First-principles data

wurtzite GaN, defect pair of a F atom occupying a N lattice site and a Mn atom occupying a Ga lattice site, charge +1, spin 5/2, about Cs symmetry, nucleus: Ga with 4 N at 1.91 to 1.97 Å, 3.2 Å from the atom with the most spin, mean of 2 alike / PBEsol on HSE06 geometries / ⁶⁹Ga nuclear quadrupole coupling eQV_zz/h: 8.35 MHz / site spin magnetisation (Voronoi-cell integration): 0.012 electrons
β-Ga2O3 (space group C2/m), In on Ga's site next to Mg on Ga's site, charge 0, spin 1/2, on the Ga site with 6 O at a mean 2.00 Å and the Ga site with 6 O at a mean 2.00 Å, about C1 symmetry, nucleus: Ga with 6 O at 1.93 to 2.09 Å, 2.09 Å from the atom with the most spin / HSE06 hybrid DFT / ⁶⁹Ga nuclear quadrupole coupling eQV_zz/h: 20.1 MHz / quadrupolar asymmetry parameter ηQ: 0.29 / site spin magnetisation (Voronoi-cell integration): -0.006 electrons / s contribution to the site's PAW-sphere spin magnetisation: -0.003 electrons / integrated p spin density inside the atomic PAW sphere: -0.005 electrons